elemental silicon, C–Al complex (C_i–Al_Si), net spin 1 μB at charge 0 and 0 μB at charge -1, in a metastable form at charge 0; DFT (r2SCAN) (remark: such values missed their lab check); structural relaxation energy of the q = 0 state from the atomic positions of the q = -1 state: 0.08 eV; Huang–Rhys factor on the q = 0 potential energy surface, starting from the q = -1 structure: 2.7; effective phonon frequency ħΩ for charge state 0 in the 0/-1 configuration coordinate diagram: 30 meV; structural relaxation energy of the q = -1 state from the atomic positions of the q = 0 state: 0.08 eV; Huang–Rhys factor on the q = -1 potential energy surface, starting from the q = 0 structure: 2.7; effective phonon frequency ħΩ for charge state -1 in the 0/-1 configuration coordinate diagram: 31 meV
cubic yttrium(III) oxide in Ia-3, Co substituting for Y, on the Y site with 6 O neighbours at a mean 2.28 Å, net spin 6 μB at charge +2 and 5 μB at charge +1, in a metastable form at charge +1; DFT (r2SCAN) (remark: the same atoms are lower as another defect; the spin is unsure; one charge would lose its carrier to a band; from an extrapolated curve; such values missed their lab check); structural relaxation energy of the q = +2 state from the atomic positions of the q = +1 state: 0.65 eV; Huang–Rhys factor on the q = +2 potential energy surface, starting from the q = +1 structure: 17
wurtzite GaN in P63mc, Li on Ga's site next to Sc on Ga's site, net spin 3 μB at charge +1 and 2 μB at charge 0; HISS (remark: the same atoms are lower as another defect; the spin is unsure; such values missed their lab check); structural relaxation energy of the q = +1 state from the atomic positions of the q = 0 state: 0.76 eV; Huang–Rhys factor on the q = +1 potential energy surface, starting from the q = 0 structure: 19; effective phonon frequency ħΩ for charge state +1 in the +1/0 configuration coordinate diagram: 36 meV; structural relaxation energy of the q = 0 state from the atomic positions of the q = +1 state: 0.88 eV; Huang–Rhys factor on the q = 0 potential energy surface, starting from the q = +1 structure: 19; effective phonon frequency ħΩ for charge state 0 in the +1/0 configuration coordinate diagram: 42 meV
beta-Ga2O3 in C2/m, S on O's site next to a vacancy of O, on the O site with 3 Ga neighbours at a mean 1.91 Å and the O site with 3 Ga neighbours at a mean 1.91 Å, net spin 0 μB at charge +2 and 1 μB at charge +1, in a metastable form at charge +2; HISS (remark: one charge is never the lowest (negative U); from an extrapolated curve; such values missed their lab check); structural relaxation energy of the q = +1 state from the atomic positions of the q = +2 state: 1.74 eV
A-type lanthanum(III) oxide, Sb substituting for La, net spin 1 μB at charge -1 and 0 μB at charge -2, in a metastable form at charge -2; hybrid DFT (HSE06) (remark: one charge is never the lowest (negative U); such values missed their lab check); structural relaxation energy of the q = -1 state from the atomic positions of the q = -2 state: 1.17 eV; Huang–Rhys factor on the q = -1 potential energy surface, starting from the q = -2 structure: 45; effective phonon frequency ħΩ for charge state -1 in the -1/-2 configuration coordinate diagram: 22 meV; structural relaxation energy of the q = -2 state from the atomic positions of the q = -1 state: 1.31 eV; Huang–Rhys factor on the q = -2 potential energy surface, starting from the q = -1 structure: 46; effective phonon frequency ħΩ for charge state -2 in the -1/-2 configuration coordinate diagram: 24 meV
α-aluminium oxide in R-3c, H–Ga complex (H_i–Ga_Al), net spin 0 μB at charge +1 and 1 μB at charge 0, in a metastable form at charge 0; DD-r2SCAN (remark: one charge is never the lowest (negative U); from an extrapolated curve; such values missed their lab check); structural relaxation energy of the q = 0 state from the atomic positions of the q = +1 state: 1.97 eV; Huang–Rhys factor on the q = 0 potential energy surface, starting from the q = +1 structure: 35
hafnium zirconate in Pc, H–F complex (H_i–F_O), on the O site with 1 Hf + 2 Zr neighbours at a mean 2.11 Å, net spin 0 μB at charge +2 and 1 μB at charge +1; DFT (r2SCAN) (remark: one charge is never the lowest (negative U); the pair isn't bound at some charges; such values missed their lab check); structural relaxation energy of the q = +2 state from the atomic positions of the q = +1 state: 0.80 eV; Huang–Rhys factor on the q = +2 potential energy surface, starting from the q = +1 structure: 17; effective phonon frequency ħΩ for charge state +2 in the +2/+1 configuration coordinate diagram: 39 meV; effective phonon frequency ħΩ for charge state +1 in the +2/+1 configuration coordinate diagram: 26 meV
tetragonal strontium titanium oxide, Os substituting for Ti, net spin 0 μB at charge +4 and 1 μB at charge +3; DD-r2SCAN (remark: depends on the cell's size; may include a distortion of the host itself; such values missed their lab check); structural relaxation energy of the q = +4 state from the atomic positions of the q = +3 state: 0.75 eV; Huang–Rhys factor on the q = +4 potential energy surface, starting from the q = +3 structure: 16; effective phonon frequency ħΩ for charge state +4 in the +4/+3 configuration coordinate diagram: 36 meV; structural relaxation energy of the q = +3 state from the atomic positions of the q = +4 state: 0.78 eV; Huang–Rhys factor on the q = +3 potential energy surface, starting from the q = +4 structure: 16; effective phonon frequency ħΩ for charge state +3 in the +4/+3 configuration coordinate diagram: 37 meV
4H-carborundum, F–Al complex (F_i–Al_Si), on the hexagonal site of Si, net spin 0 μB at charge 0 and 1 μB at charge -1, in a metastable form at charge 0; HISS (remark: one charge is never the lowest (negative U); from an extrapolated curve; such values missed their lab check); structural relaxation energy of the q = -1 state from the atomic positions of the q = 0 state: 4.88 eV
magnesium monoxide, Cu substituting for Mg, net spin 2 μB at charge +1 and 1 μB at charge 0; hybrid DFT (HSE06) (remark: such values missed their lab check); structural relaxation energy of the q = +1 state from the atomic positions of the q = 0 state: 1.12 eV; Huang–Rhys factor on the q = +1 potential energy surface, starting from the q = 0 structure: 16; effective phonon frequency ħΩ for charge state +1 in the +1/0 configuration coordinate diagram: 60 meV; structural relaxation energy of the q = 0 state from the atomic positions of the q = +1 state: 1.24 eV; Huang–Rhys factor on the q = 0 potential energy surface, starting from the q = +1 structure: 18; effective phonon frequency ħΩ for charge state 0 in the +1/0 configuration coordinate diagram: 64 meV
alpha-quartz silicon(IV) oxide in P3_221, F–C complex (F_O–C_O), net spin 0 μB at charge +1 and 1 μB at charge 0; HISS (remark: such values missed their lab check); structural relaxation energy of the q = +1 state from the atomic positions of the q = 0 state: 1.21 eV; Huang–Rhys factor on the q = +1 potential energy surface, starting from the q = 0 structure: 26; effective phonon frequency ħΩ for charge state +1 in the +1/0 configuration coordinate diagram: 37 meV; structural relaxation energy of the q = 0 state from the atomic positions of the q = +1 state: 1.35 eV; Huang–Rhys factor on the q = 0 potential energy surface, starting from the q = +1 structure: 27; effective phonon frequency ħΩ for charge state 0 in the +1/0 configuration coordinate diagram: 42 meV
monoclinic hafnium dioxide in P2_1/c, vacancy–N complex (V_O–N_O), on the O site with 4 Hf neighbours at a mean 2.20 Å and the O site with 3 Hf neighbours at a mean 2.08 Å, net spin 1 μB at charge +2 and 0 μB at charge +1, in a metastable form at charge +2; DD-r2SCAN (remark: one charge is never the lowest (negative U); such values missed their lab check); structural relaxation energy of the q = +2 state from the atomic positions of the q = +1 state: 1.19 eV; Huang–Rhys factor on the q = +2 potential energy surface, starting from the q = +1 structure: 42; effective phonon frequency ħΩ for charge state +2 in the +2/+1 configuration coordinate diagram: 24 meV; structural relaxation energy of the q = +1 state from the atomic positions of the q = +2 state: 1.35 eV; Huang–Rhys factor on the q = +1 potential energy surface, starting from the q = +2 structure: 43; effective phonon frequency ħΩ for charge state +1 in the +2/+1 configuration coordinate diagram: 27 meV
CuAu-I ordered InGaAs2 in P-4m2, Cu on Ga's site, net spin 1 μB at charge -1 and 0 μB at charge -2; DFT (r2SCAN) (remark: one charge would lose its carrier to a band; such values missed their lab check); structural relaxation energy of the q = -1 state from the atomic positions of the q = -2 state: 0.07 eV; Huang–Rhys factor on the q = -1 potential energy surface, starting from the q = -2 structure: 5.1; effective phonon frequency ħΩ for charge state -1 in the -1/-2 configuration coordinate diagram: 11 meV; structural relaxation energy of the q = -2 state from the atomic positions of the q = -1 state: 0.07 eV; Huang–Rhys factor on the q = -2 potential energy surface, starting from the q = -1 structure: 5.4; effective phonon frequency ħΩ for charge state -2 in the -1/-2 configuration coordinate diagram: 11 meV
cubic boron monoarsenide, Pd substituting for B; hybrid DFT (HSE06) (remark: unreliable, as a larger cell changes the relaxation energy greatly); reorganisation energy λ for hole capture by a centre of charge -1: 0.15 eV; avg. phonon energy (h⁺ capture at q = -1): 46 meV
indium gallium zinc oxide in P2/m, N–Li complex (N_O–Li_Zn), with its cations ordered, on the O site with 2 Ga + 2 Zn neighbours at a mean 2.03 Å, net spin 2 μB at charge +2 and 1 μB at charge +1, in a metastable form at charge +2; hybrid DFT (HSE06) (remark: one charge is never the lowest (negative U); such values missed their lab check); structural relaxation energy of the q = +2 state from the atomic positions of the q = +1 state: 1.28 eV; Huang–Rhys factor on the q = +2 potential energy surface, starting from the q = +1 structure: 50; effective phonon frequency ħΩ for charge state +2 in the +2/+1 configuration coordinate diagram: 22 meV; structural relaxation energy of the q = +1 state from the atomic positions of the q = +2 state: 1.57 eV; Huang–Rhys factor on the q = +1 potential energy surface, starting from the q = +2 structure: 51; effective phonon frequency ħΩ for charge state +1 in the +2/+1 configuration coordinate diagram: 27 meV
monoclinic zirconium oxide in P2_1/c, Se substituting for O, on the O site with 3 Zr neighbours at a mean 2.09 Å, net spin 0 μB at charge 0 and 1 μB at charge -1; DD-r2SCAN (remark: such values missed their lab check); structural relaxation energy of the q = 0 state from the atomic positions of the q = -1 state: 0.90 eV; Huang–Rhys factor on the q = 0 potential energy surface, starting from the q = -1 structure: 19; effective phonon frequency ħΩ for charge state 0 in the 0/-1 configuration coordinate diagram: 39 meV; effective phonon frequency ħΩ for charge state -1 in the 0/-1 configuration coordinate diagram: 35 meV
rutile GeO2 in P42/mnm, Cd on Ge's site, net spin 2 μB at charge 0 and 1 μB at charge -1; DFT (r2SCAN) (remark: from an extrapolated curve; such values missed their lab check); structural relaxation energy of the q = 0 state from the atomic positions of the q = -1 state: 0.49 eV; Huang–Rhys factor on the q = 0 potential energy surface, starting from the q = -1 structure: 6.5
calcium difluoride in Fm-3m, O substituting for F, net spin 0 μB at charge +1 and 1 μB at charge 0; DFT (r2SCAN) (remark: from an extrapolated curve; such values missed their lab check); structural relaxation energy of the q = +1 state from the atomic positions of the q = 0 state: 3.09 eV
germanium, Sn–S complex (Sn_Ge–S_Ge), net spin 1 μB at charge +1 and 0 μB at charge 0; DD-r2SCAN (remark: it has rearranged away from the named sites; from an extrapolated curve; such values missed their lab check); structural relaxation energy of the q = +1 state from the atomic positions of the q = 0 state: 0.63 eV
zinc-blende GaAs in F-43m, Ga on As's site next to a vacancy of As, net spin 1 μB at charge 0 and 0 μB at charge -1, in a metastable form at charge -1; hybrid DFT (HSE06) (remark: such values missed their lab check); structural relaxation energy of the q = 0 state from the atomic positions of the q = -1 state: 0.21 eV; Huang–Rhys factor on the q = 0 potential energy surface, starting from the q = -1 structure: 16; effective phonon frequency ħΩ for charge state 0 in the 0/-1 configuration coordinate diagram: 13 meV; structural relaxation energy of the q = -1 state from the atomic positions of the q = 0 state: 0.22 eV; Huang–Rhys factor on the q = -1 potential energy surface, starting from the q = 0 structure: 16; effective phonon frequency ħΩ for charge state -1 in the 0/-1 configuration coordinate diagram: 13 meV
carbon in Fd-3m, substitutional In, net spin 1 μB at charge 0 and 0 μB at charge -1; DD-r2SCAN (remark: such values missed their lab check); structural relaxation energy of the q = 0 state from the atomic positions of the q = -1 state: 0.18 eV; Huang–Rhys factor on the q = 0 potential energy surface, starting from the q = -1 structure: 2.3; effective phonon frequency ħΩ for charge state 0 in the 0/-1 configuration coordinate diagram: 80 meV; structural relaxation energy of the q = -1 state from the atomic positions of the q = 0 state: 0.19 eV; Huang–Rhys factor on the q = -1 potential energy surface, starting from the q = 0 structure: 2.3; effective phonon frequency ħΩ for charge state -1 in the 0/-1 configuration coordinate diagram: 86 meV
zinc monoxide, Pt substituting for Zn, net spin 0 μB at charge 0 and 1 μB at charge -1, in a metastable form at charge 0; hybrid DFT (HSE06) (remark: from an extrapolated curve; such values missed their lab check); structural relaxation energy of the q = -1 state from the atomic positions of the q = 0 state: 0.92 eV; Huang–Rhys factor on the q = -1 potential energy surface, starting from the q = 0 structure: 34
zinc-blende ZnS in F-43m, P on S's site, net spin 0 μB at charge +3 and 1 μB at charge +2; hybrid DFT (HSE06) (remark: it has rearranged away from the named sites; one charge is never the lowest (negative U); such values missed their lab check); structural relaxation energy of the q = +2 state from the atomic positions of the q = +3 state: 2.26 eV
β-trisilicon tetranitride in P6_3/m, P–Ge complex (P_Si–Ge_Si), net spin 1 μB at charge 0 and 0 μB at charge -1, in a metastable form at charge -1; DFT (r2SCAN) (remark: one charge is never the lowest (negative U); such values missed their lab check); structural relaxation energy of the q = 0 state from the atomic positions of the q = -1 state: 1.69 eV; Huang–Rhys factor on the q = 0 potential energy surface, starting from the q = -1 structure: 43; effective phonon frequency ħΩ for charge state 0 in the 0/-1 configuration coordinate diagram: 36 meV; structural relaxation energy of the q = -1 state from the atomic positions of the q = 0 state: 1.26 eV; Huang–Rhys factor on the q = -1 potential energy surface, starting from the q = 0 structure: 31; effective phonon frequency ħΩ for charge state -1 in the 0/-1 configuration coordinate diagram: 36 meV
rutile titanium(IV) oxide, Pt substituting for Ti, net spin 0 μB at charge 0 and 1 μB at charge -1; DD-r2SCAN (remark: depends on the cell's size; from an extrapolated curve; such values missed their lab check); structural relaxation energy of the q = -1 state from the atomic positions of the q = 0 state: 0.55 eV; Huang–Rhys factor on the q = -1 potential energy surface, starting from the q = 0 structure: 13
rhombohedral lanthanum aluminum oxide in R-3c, H interstitial, net spin 1 μB at charge 0 and 0 μB at charge -1; DD-r2SCAN (remark: one charge is never the lowest (negative U); such values missed their lab check); structural relaxation energy of the q = 0 state from the atomic positions of the q = -1 state: 1.44 eV; structural relaxation energy of the q = -1 state from the atomic positions of the q = 0 state: 2.11 eV
wurtzite AlN in P63mc, As on N's site, net spin 2 μB at charge +2 and 1 μB at charge +1; hybrid DFT (HSE06) (remark: the spin is unsure; such values missed their lab check); structural relaxation energy of the q = +2 state from the atomic positions of the q = +1 state: 0.63 eV; Huang–Rhys factor on the q = +2 potential energy surface, starting from the q = +1 structure: 13; effective phonon frequency ħΩ for charge state +2 in the +2/+1 configuration coordinate diagram: 39 meV; structural relaxation energy of the q = +1 state from the atomic positions of the q = +2 state: 0.70 eV; Huang–Rhys factor on the q = +1 potential energy surface, starting from the q = +2 structure: 14; effective phonon frequency ħΩ for charge state +1 in the +2/+1 configuration coordinate diagram: 42 meV
zircon-type ZrSiO4, La substituting for Zr, net spin 1 μB at charge 0 and 0 μB at charge -1; hybrid DFT (HSE06) (remark: depends on the cell's size; from an extrapolated curve; such values missed their lab check); structural relaxation energy of the q = -1 state from the atomic positions of the q = 0 state: 1.65 eV; Huang–Rhys factor on the q = -1 potential energy surface, starting from the q = 0 structure: 42
zinc-blende InP in F-43m, Cr on In's site, net spin 3 μB at charge 0 and 4 μB at charge -1; hybrid DFT (HSE06) (remark: such values missed their lab check); structural relaxation energy of the q = 0 state from the atomic positions of the q = -1 state: 0.20 eV; Huang–Rhys factor on the q = 0 potential energy surface, starting from the q = -1 structure: 12; effective phonon frequency ħΩ for charge state 0 in the 0/-1 configuration coordinate diagram: 14 meV; structural relaxation energy of the q = -1 state from the atomic positions of the q = 0 state: 0.19 eV; Huang–Rhys factor on the q = -1 potential energy surface, starting from the q = 0 structure: 12; effective phonon frequency ħΩ for charge state -1 in the 0/-1 configuration coordinate diagram: 15 meV
sinoite (disilicon dinitride oxide), Sc substituting for Si, net spin 2 μB at charge +1 and 1 μB at charge 0; HISS (remark: from an extrapolated curve; such values missed their lab check); structural relaxation energy of the q = +1 state from the atomic positions of the q = 0 state: 1.04 eV; Huang–Rhys factor on the q = +1 potential energy surface, starting from the q = 0 structure: 14
hafnium(IV) silicate in I4_1/amd, B substituting for Si, net spin 1 μB at charge 0 and 0 μB at charge -1; DD-r2SCAN (remark: such values missed their lab check); structural relaxation energy of the q = 0 state from the atomic positions of the q = -1 state: 1.34 eV; Huang–Rhys factor on the q = 0 potential energy surface, starting from the q = -1 structure: 43; effective phonon frequency ħΩ for charge state 0 in the 0/-1 configuration coordinate diagram: 26 meV; structural relaxation energy of the q = -1 state from the atomic positions of the q = 0 state: 2.05 eV; Huang–Rhys factor on the q = -1 potential energy surface, starting from the q = 0 structure: 43; effective phonon frequency ħΩ for charge state -1 in the 0/-1 configuration coordinate diagram: 44 meV
alpha-beryllium monoxide, F substituting for O, net spin 1 μB at charge -2 and 0 μB at charge -3, in a metastable form at charge -2; HISS (remark: it has rearranged away from the named sites; one charge is never the lowest (negative U); such values missed their lab check); structural relaxation energy of the q = -2 state from the atomic positions of the q = -3 state: 2.41 eV; structural relaxation energy of the q = -3 state from the atomic positions of the q = -2 state: 2.22 eV